We ran harmonic transition-state theory on RPBE//rev-vdW-DF2 on the reaction Ru(EtCp)(dmpd)* + O* → Ru(CH3C(CH)CHC(CH2)CH3)(EtCp)* + OH* on Ru(10-15) (dmpd: 2,4-dimethylpentadienyl) (remark: a lower minimum lies just before the saddle) and found that its log₁₀(k$_1$/s⁻¹), forward step, per site with θ = 1 for each adsorbed reactant, T = 200 °C is 5.7, its log₁₀(k$_1$/s⁻¹), forward step, per site with θ = 1 for each adsorbed reactant, T = 300 °C is 6.9 and its log₁₀(k$_1$/s⁻¹), forward step, per site with θ = 1 for each adsorbed reactant, T = 400 °C is 7.7.

We ran harmonic transition-state theory on rev-vdW-DF2 on the elementary step Mo(CH$_2$CHCH$_2$)$_4$* + O* → Mo(CH$_2$CHCH$_2$)$_3$* + CH$_2$CH(CH$_2$)O* on Mo(110) (remark: this method missed its lab check on barriers; only an estimate, as no saddle converged) and found that its log₁₀(k$_1$/s⁻¹), forward step, per site with θ = 1 for each adsorbed reactant, T = 200 °C is -10.3, its log₁₀(k$_1$/s⁻¹), forward step, per site with θ = 1 for each adsorbed reactant, T = 300 °C is -6.5, its log₁₀(k$_1$/s⁻¹), forward step, per site with θ = 1 for each adsorbed reactant, T = 400 °C is -3.8 and its log10 of the reverse rate constant in s⁻¹ at 300 °C, per site at unit coverages is -27.7.